* amorphous In-Ga oxide (In:Ga = 1:1), Ga atom (bonded to 5 O; 3.75 Å from the defect) at an O vacancy holding one H (charge +1; as H on metal; the missing O was bonded to 2 In and 2 Ga; nearest metals In at 2.2 Å, Ga at 2.4 Å, Ga at 2.4 Å, In at 2.8 Å and Ga at 3.4 Å): HSE06 on r2SCAN geometries (remark: such values missed their lab check; a learned potential made the glass) ⁷¹Ga quadrupolar coupling constant C_Q 13.3 MHz
* gas-phase ion-pair formation e⁻ + TaCl5(SMe2) → TaCl4(SMe2)⁺ + Cl⁻ + e⁻: r2SCAN-D4//ωB97X-D3(BJ) (remark: not checked against measurements) thermodynamic threshold energy at 0 K 6.65 eV
* H_i in amorphous InGaZnO₄, model 8 (168 atoms/cell): DD-PBE0 (remark: a learned potential made the glass; the activation energy is too high, to judge by measurements; corrected for the glass's own relaxation) long-range migration barrier from the lowest-energy site, charge state +1 1.44 eV
* Σ3 (111)[1-10] symmetric tilt grain boundary in CsCl-type NiAl, pulled along its normal at 0 K with the lateral lattice held, 32-site bicrystal 4.0 Å across at its narrowest with boundaries 14 Å apart, 450 eV cutoff, strain counted from the clean bicrystal's length: r2SCAN meta-GGA (remark: not fully relaxed) largest void radius at 18% strain (measured to the nearest nucleus) 2.9 Å, largest lateral slip between neighbouring atoms (at 18% strain) 0.1 Å
* hexagonal Rh₇B₃ in P6₃mc, r2SCAN-optimized geometry: r2SCAN + Boltzmann transport with a constant relaxation time (remark: this method missed its lab check on Hall coefficients for a constant mean free path) ordinary RH at 295 K (H ∥ a, low-field limit, negative if electron-like) -1.17 ×10⁻¹⁰ m³/C, ordinary Hall coefficient R0 in the low-field limit (T = 295 K, H ∥ c, negative for electrons) 3.34 ×10⁻¹⁰ m³/C, 295 K ordinary Hall coeff. (low field, avg. over directions, − for electrons, + for holes) 0.336 ×10⁻¹⁰ m³/C
* Si(111):H (1 H on each outermost Si), recoil ejection of Si from the surface, kick along the outward normal to the Si atom, which has 4 Si-Si bonds to the surface and lies 2.26 Å below the highest atom, 1.15 nm² cell at 0 K, one trajectory after a recoil of 13.28 eV: r2SCAN molecular dynamics m(Si) within the atomic spheres at t = 5.74 fs 0.00 μ_B, m(Si) within the atomic spheres at t = 11.88 fs 0.00 μ_B, m(Si) within the atomic spheres at t = 17.35 fs 0.20 μ_B, m(Si) within the atomic spheres at t = 24.35 fs 0.19 μ_B, m(Si) within the atomic spheres at t = 30.72 fs 0.02 μ_B, m(Si) within the atomic spheres at t = 39.22 fs 0.00 μ_B
* W (110), bare, reaction SiMe3Cl → SiMe3* + Cl* (SiMe3Cl = chlorotrimethylsilane), 1.13 nm² slab cell, gas phase at 10 Pa: transition-state theory on optB88-vdW//r2SCAN+rVV10 (remark: r2SCAN+rVV10 missed its lab check on sticking probabilities) log10 of the net rate per site in s⁻¹ at 150 °C, ignoring competing reactions 1.4, log10 of the net rate per site in s⁻¹ at 250 °C, ignoring competing reactions 1.2, log10 of the net rate per site in s⁻¹ at 350 °C, ignoring competing reactions 0.9, log10 of the net rate per site in s⁻¹ at 450 °C, ignoring competing reactions -0.6
* reactant complex of the gas-phase reaction Si(CH3)2(N(CH3)2)2 + HOSiH2OSiH2OH → Si(CH3)2(N(CH3)2)(OSiH2OSiH2OH) + HN(CH3)2, singlet; second reactant: a molecular model of a pair of neighbouring silanols; surface modeled: silica: ωB97M-V//ωB97X-D3(BJ) (remark: not checked against measurements) enthalpy at 298 K with respect to the infinitely separated reactants -61.1 kJ/mol